* anatase TiO2 in I41/amd, Zn on Ti's site, net spin 1 μB at charge -1 and 0 μB at charge -2: DD-r2SCAN (remark: one charge is never the lowest (negative U); such barriers missed their lab check, and real ones can be far lower) classical capture barrier from the configuration-coordinate curves (electron capture at charge -1) 0.26 eV
* sapphire (Al2O3), Ge incorporated on the Al sublattice, overall spin moment 0 μB when the defect charge is -1, 1 μB when it is -2: HSE06 hybrid DFT (remark: one charge is never the lowest (negative U); such barriers missed their lab check, and real ones can be far lower) classical capture barrier from the configuration-coordinate curves (electron capture at charge -1) 0.34 eV
* monoclinic ZrO2 in P21/c, C on O's site, on the O site with 4 Zr neighbours at a mean 2.21 Å, net spin 0 μB at charge 0 and 1 μB at charge -1, in a metastable form at charge 0: r2SCAN meta-GGA (remark: one charge is never the lowest (negative U); a lower electronic state was found; one vibration describes it poorly; from an extrapolated curve; such barriers missed their lab check, and real ones can be far lower) classical capture barrier from the configuration-coordinate curves (electron capture at charge 0) 0.13 eV
* monoclinic HfO2 in P21/c, Sc on Hf's site next to a vacancy of O, on the O site with 4 Hf neighbours at a mean 2.20 Å, net spin 1 μB at charge 0 and 0 μB at charge -1, in a metastable form at charge 0: r2SCAN meta-GGA (remark: the host also self-traps holes; such barriers missed their lab check, and real ones can be far lower) classical capture barrier from the configuration-coordinate curves (hole capture at charge -1) 1.59 eV, Marcus capture barrier (hole capture at charge -1) 1.48 eV
* zinc-blende GaP in F-43m, no. 216, Ni incorporated on the Ga sublattice, overall spin moment 3 μB when the defect charge is 0, 2 μB when it is -1: r2SCAN meta-GGA (remark: from an extrapolated curve; such barriers missed their lab check, and real ones can be far lower) classical capture barrier from the configuration-coordinate curves (electron capture at charge 0) 2.35 eV, classical capture barrier from the configuration-coordinate curves (hole capture at charge -1) 0.21 eV
* bixbyite In2O3 in Ia-3, interstitial N, net spin 0 μB at charge +3 and 1 μB at charge +2: HSE06 hybrid DFT (remark: the host also self-traps holes; such barriers missed their lab check, and real ones can be far lower) classical capture barrier from the configuration-coordinate curves (hole capture at charge +2) 0.04 eV
* HfZrO4 in Pc, interstitial O, net spin 1 μB at charge +1 and 0 μB at charge 0: HSE06 hybrid DFT (remark: one charge is never the lowest (negative U); the carrier changes its orbital on the way; such barriers missed their lab check, and real ones can be far lower) classical capture barrier from the configuration-coordinate curves (electron capture at charge +1) 2.48 eV
* diamond cubic Si in Fd-3m, no. 227, defect pair of substitutional Te and substitutional As, overall spin moment 1 μB when the defect charge is +2, 0 μB when it is +1: HSE06 hybrid DFT (remark: it has rearranged away from the named sites; the pair isn't bound at some charges; one vibration describes it poorly; such barriers missed their lab check, and real ones can be far lower) classical capture barrier from the configuration-coordinate curves (hole capture at charge +1) 0.09 eV, Marcus capture barrier (hole capture at charge +1) 0.06 eV
* MgO in Fm-3m, no. 225, Hg incorporated on the Mg sublattice, overall spin moment 1 μB when the defect charge is +1, 0 μB when it is 0: HSE06 hybrid DFT (remark: such barriers missed their lab check, and real ones can be far lower) classical capture barrier from the configuration-coordinate curves (hole capture at charge 0) 0.00 eV, Marcus capture barrier (hole capture at charge 0) 0.00 eV
* quartz (SiO2) in P3_221, no. 154, defect pair of a H interstitial and a Si vacancy, overall spin moment 2 μB when the defect charge is +1, 1 μB when it is 0: r2SCAN meta-GGA (remark: one vibration describes it poorly; from an extrapolated curve; such barriers missed their lab check, and real ones can be far lower) classical capture barrier from the configuration-coordinate curves (electron capture at charge +1) 0.69 eV, Marcus capture barrier (electron capture at charge +1) 0.30 eV, classical capture barrier from the configuration-coordinate curves (hole capture at charge 0) 0.22 eV, Marcus capture barrier (hole capture at charge 0) 0.23 eV
* InGaZnO4 in P2/m, no. 10, defect pair of Si incorporated on the Ga sublattice and N incorporated on the O sublattice, cation-ordered structure, O site coordinated by 2 Ga + 2 Zn (mean distance 2.03 Å), total magnetic moment 1 μB for q = +3 and 0 μB for q = +2: r2SCAN meta-GGA (remark: the pair isn't bound at some charges; one charge would lose its carrier to a band; such barriers missed their lab check, and real ones can be far lower) classical capture barrier from the configuration-coordinate curves (hole capture at charge +2) 0.53 eV
* beta-Ga2O3 in C2/m, N on O's site next to interstitial H, on the O site with 3 Ga neighbours at a mean 1.87 Å, net spin 0 μB at charge +2 and 1 μB at charge +1, in a metastable form at charge +1: DD-r2SCAN (remark: a lower electronic state was found; one charge is never the lowest (negative U); the pair isn't bound at some charges; the host also self-traps holes; such barriers missed their lab check, and real ones can be far lower) classical capture barrier from the configuration-coordinate curves (hole capture at charge +1) 0.14 eV
* rutile GeO2 in P42/mnm, Fe on Ge's site, net spin 4 μB at charge 0 and 5 μB at charge -1, in a metastable form at charge 0: HISS (remark: such barriers missed their lab check, and real ones can be far lower) classical capture barrier from the configuration-coordinate curves (electron capture at charge 0) 1.08 eV, Marcus capture barrier (electron capture at charge 0) 1.64 eV, classical capture barrier from the configuration-coordinate curves (hole capture at charge -1) 0.01 eV, Marcus capture barrier (hole capture at charge -1) 0.00 eV
* wurtzite AlN in P63mc, vacancy of Al next to a vacancy of N, net spin 1 μB at charge -1 and 0 μB at charge -2: HISS (remark: a lower electronic state was found; such barriers missed their lab check, and real ones can be far lower) classical capture barrier from the configuration-coordinate curves (electron capture at charge -1) 1.00 eV, Marcus capture barrier (electron capture at charge -1) 1.02 eV, Marcus capture barrier (hole capture at charge -2) 0.67 eV
* wurtzite GaN in P6_3mc, no. 186, defect pair of a F interstitial and P incorporated on the N sublattice, total spin moment of 0 μB in the +3 charge state and 1 μB in the +2 charge state, with a metastable structure in the +2 charge state: DD-r2SCAN (remark: it has rearranged away from the named sites; one charge is never the lowest (negative U); such barriers missed their lab check, and real ones can be far lower) classical capture barrier from the configuration-coordinate curves (hole capture at charge +2) 0.57 eV
* 4H-SiC in P63mc, Mg on Si's site next to interstitial C, on the quasi-cubic site of Si, net spin 1 μB at charge -1 and 0 μB at charge -2: HSE06 hybrid DFT (remark: such barriers missed their lab check, and real ones can be far lower) classical capture barrier from the configuration-coordinate curves (electron capture at charge -1) 0.01 eV, Marcus capture barrier (electron capture at charge -1) 0.01 eV, Marcus capture barrier (hole capture at charge -2) 1.97 eV
* β-Si3N4 in P63/m, O on N's site next to interstitial H, on the N site with 3 Si neighbours at a mean 1.74 Å, net spin 0 μB at charge -2 and 1 μB at charge -3, in a metastable form at charge -2: r2SCAN meta-GGA (remark: it has rearranged away from the named sites; one charge is never the lowest (negative U); the pair isn't bound at some charges; such barriers missed their lab check, and real ones can be far lower) classical capture barrier from the configuration-coordinate curves (electron capture at charge -2) 0.25 eV
* zinc-blende ZnS in F-43m, Cr on Zn's site, net spin 4 μB at charge 0 and 5 μB at charge -1: DD-r2SCAN (remark: the carrier changes its orbital on the way; such barriers missed their lab check, and real ones can be far lower) classical capture barrier from the configuration-coordinate curves (electron capture at charge 0) 0.44 eV, Marcus capture barrier (electron capture at charge 0) 0.49 eV
* zinc-blende ZnSe, Ge incorporated on the Zn sublattice, overall spin moment 0 μB when the defect charge is +2, 1 μB when it is +1: r2SCAN meta-GGA (remark: from an extrapolated curve; such barriers missed their lab check, and real ones can be far lower) classical capture barrier from the configuration-coordinate curves (electron capture at charge +2) 0.23 eV
* hexagonal La2O3, Fe incorporated on the La sublattice, total spin moment of 6 μB in the +3 charge state and 7 μB in the +2 charge state, with a metastable structure in the +3 charge state: r2SCAN meta-GGA (remark: the same atoms are lower as another defect; may be a broken-symmetry spin state; the spin is unsure; a lower electronic state was found; such barriers missed their lab check, and real ones can be far lower) classical capture barrier from the configuration-coordinate curves (electron capture at charge +3) 1.56 eV
* alpha-SnO in P4/nmm, vacancy of O, net spin 1 μB at charge +1 and 0 μB at charge 0: HSE06 hybrid DFT (remark: one charge is never the lowest (negative U); such barriers missed their lab check, and real ones can be far lower) classical capture barrier from the configuration-coordinate curves (electron capture at charge +1) 0.00 eV, classical capture barrier from the configuration-coordinate curves (hole capture at charge 0) 0.04 eV
* h-BN in P63/mmc, Mg on B's site, net spin 1 μB at charge 0 and 0 μB at charge -1: r2SCAN meta-GGA (remark: it has rearranged away from the named sites; from an extrapolated curve; such barriers missed their lab check, and real ones can be far lower) classical capture barrier from the configuration-coordinate curves (hole capture at charge -1) 1.30 eV
* rutile SnO2 in P4_2/mnm, no. 136, Ca incorporated on the Sn sublattice, overall spin moment 1 μB when the defect charge is -1, 0 μB when it is -2: HSE06 hybrid DFT (remark: the carrier changes its orbital on the way; from an extrapolated curve; such barriers missed their lab check, and real ones can be far lower) classical capture barrier from the configuration-coordinate curves (hole capture at charge -2) 0.00 eV
* zircon-type ZrSiO4, P incorporated on the Si sublattice, total spin moment of 1 μB in the -2 charge state and 0 μB in the -3 charge state, with a metastable structure in the -2 charge state: HSE06 hybrid DFT (remark: it has rearranged away from the named sites; one charge is never the lowest (negative U); such barriers missed their lab check, and real ones can be far lower) classical capture barrier from the configuration-coordinate curves (electron capture at charge -2) 0.00 eV, Marcus capture barrier (electron capture at charge -2) 0.00 eV, Marcus capture barrier (hole capture at charge -3) 1.97 eV
* cubic Y2O3, Sn incorporated on the Y sublattice, yttrium site having 6 oxygen neighbours, mean distance 2.28 Å, excess of spin-up over spin-down worth 1 μB at charge -2 and 0 μB at charge -3: HISS (remark: one charge is never the lowest (negative U); such barriers missed their lab check, and real ones can be far lower) classical capture barrier from the configuration-coordinate curves (electron capture at charge -2) 0.06 eV, Marcus capture barrier (electron capture at charge -2) 0.06 eV
* tetragonal SrTiO3, Rh incorporated on the Ti sublattice, overall spin moment 1 μB when the defect charge is 0, 0 μB when it is -1: HSE06 hybrid DFT (remark: the carrier changes its orbital on the way; depends on the cell's size; may include a distortion of the host itself; from an extrapolated curve; such barriers missed their lab check, and real ones can be far lower) classical capture barrier from the configuration-coordinate curves (hole capture at charge -1) 0.06 eV
* zinc-blende GaSb in F-43m, no. 216, Sb vacancy, overall spin moment 0 μB when the defect charge is +1, 1 μB when it is 0: HISS (remark: one charge is never the lowest (negative U); the carrier changes its orbital on the way; one vibration describes it poorly; from an extrapolated curve; such barriers missed their lab check, and real ones can be far lower) classical capture barrier from the configuration-coordinate curves (electron capture at charge +1) 0.00 eV